With r2SCAN, we obtain for a 2D sheet of TiTe2 (titanium(IV) telluride) (remark: doubtful) a density of electronic states g(E) within roughly 0.2 eV on either side of the Fermi level of 0.368 states/eV per atom.
Calculations on Mn2PtPd5 (No. 123) with PET-OMat-S (machine-learned potential) yield an E_form of -0.3 eV atom⁻¹.
With SevenNet-l3i5 (machine-learned potential), we obtain for Sr3HfTi2O9 (No. 123) a mean atomic volume of 13 A^3/atom.
With LDA, we obtain for In2B2PAs3 (No. 160) a density of electronic states g(E) within roughly 0.2 eV on either side of the Fermi level of 0.190 states/eV per atom.